Simulation summary

| Compound | Symmetry | Theory | Remark | Result |
|---|---|---|---|---|
| Hf4AuZnC2 | P-6m2, #187 | DFT-r2SCAN | - | stiffness matrix element C11 284 GPa; stiffness matrix element C12 93.0 GPa; stiffness matrix element C13 83.3 GPa; stiffness matrix element C33 248 GPa; stiffness matrix element C44 59.9 GPa |
| Ba4SrAg | P2_1/m, #11 | DFT-r2SCAN | elastically unstable | stiffness matrix element C44 5.1 GPa; stiffness matrix element C55 7.6 GPa; stiffness matrix element C66 -1.0 GPa; stiffness matrix element C15 1.2 GPa; stiffness matrix element C25 -0.2 GPa; stiffness matrix element C35 0.6 GPa |
| Sr9Cu2Zn4O14 | C2/m, #12 | DFT-r2SCAN | - | stiffness matrix element C46 -0.1 GPa |
| Hg3CdSe4 | Pmn2_1, #31 | r²SCAN+rVV10 | - | stiffness matrix element C11 70.4 GPa; stiffness matrix element C12 47.0 GPa; stiffness matrix element C13 39.3 GPa; stiffness matrix element C22 69.0 GPa; stiffness matrix element C23 39.0 GPa; stiffness matrix element C33 82.5 GPa |
| ScCoIrGa | F-43m | DFT-r2SCAN | - | stiffness matrix element C11 219 GPa; stiffness matrix element C12 126 GPa; stiffness matrix element C44 94.9 GPa |
| Ba4CoRe2O12 | R-3m, #166 | r²SCAN+U | - | stiffness matrix element C11 204 GPa; stiffness matrix element C12 81.7 GPa; stiffness matrix element C13 59.7 GPa; stiffness matrix element C33 171 GPa; stiffness matrix element C44 42.8 GPa; stiffness matrix element C14 13.9 GPa |
| C12H16CaN12O16Rb2 | C2/m | r²SCAN+rVV10 | - | stiffness matrix element C46 3.2 GPa |
| Mn4SiO4(TeO3)Cl2 | P2_1/m, #11 | r²SCAN+U+rVV10 | - | stiffness matrix element C11 154 GPa; stiffness matrix element C12 70.5 GPa; stiffness matrix element C13 48.3 GPa; stiffness matrix element C22 115 GPa; stiffness matrix element C23 49.2 GPa; stiffness matrix element C33 66.8 GPa |
| C30H30Er2N2O16 | P-1, #2 | r²SCAN+rVV10 | - | stiffness matrix element C45 -7.2 GPa; stiffness matrix element C46 7.2 GPa; stiffness matrix element C56 0.7 GPa |
| Zr4Re2N | Fd-3m, #227 | DFT-r2SCAN | - | stiffness matrix element C11 302 GPa; stiffness matrix element C12 139 GPa; stiffness matrix element C44 83.8 GPa |
| GeAs2Te4 | Pnma, #62 | r²SCAN+rVV10 | - | stiffness matrix element C11 45.1 GPa; stiffness matrix element C12 24.0 GPa; stiffness matrix element C13 12.0 GPa; stiffness matrix element C22 86.0 GPa; stiffness matrix element C23 7.6 GPa; stiffness matrix element C33 37.1 GPa |
| HfZrCS | P-3m1 | DFT-r2SCAN | - | stiffness matrix element C11 324 GPa; stiffness matrix element C12 91.1 GPa; stiffness matrix element C13 108 GPa; stiffness matrix element C33 341 GPa; stiffness matrix element C44 145 GPa; stiffness matrix element C14 2.7 GPa |
| C13H17BrO3 | P2_1, #4 | r²SCAN+rVV10 | elastically unstable | stiffness matrix element C11 10.1 GPa; stiffness matrix element C12 7.7 GPa; stiffness matrix element C13 12.0 GPa; stiffness matrix element C22 17.1 GPa; stiffness matrix element C23 10.4 GPa; stiffness matrix element C33 19.9 GPa |
| orthorhombic zinc silicon nitride | Pna2_1, #33 | DFT-r2SCAN | - | stiffness matrix element C11 394 GPa; stiffness matrix element C12 146 GPa; stiffness matrix element C13 94.7 GPa; stiffness matrix element C22 374 GPa; stiffness matrix element C23 114 GPa; stiffness matrix element C33 452 GPa |
| anti-CdI2-type Ti2O | P-3m1 | DFT-r2SCAN | - | stiffness matrix element C11 366 GPa; stiffness matrix element C12 98.8 GPa; stiffness matrix element C13 119 GPa; stiffness matrix element C33 378 GPa; stiffness matrix element C44 120 GPa; stiffness matrix element C14 -41.2 GPa |
| C22H32N2NiO10 | P1, #1 | r²SCAN+rVV10 | - | stiffness matrix element C44 8.6 GPa; stiffness matrix element C55 9.3 GPa; stiffness matrix element C66 6.6 GPa; stiffness matrix element C14 -1.7 GPa; stiffness matrix element C15 -2.9 GPa; stiffness matrix element C16 -1.4 GPa |